Computed values

| compound | symmetry | system | method | lowest zone-centre optic mode frequency (negative when imaginary) [cm-1] |
|---|---|---|---|---|
| C12H9NOS2 | P21/c | at 2 GPa | HSE06+D3(BJ) | 17.37 |
| titanium orthosilicate (TiSiO4) | Cmmm | - | rigid-ion Morse (force field) | 37.97 |